Simulation summary

When CsRbHfWB2O9 [Cc, #9] is calculated with r²SCAN, the density is 4.45 g/cm³, the energy above competing phases is 32 meV/atom and the cohesive energy is 6.30 eV/atom.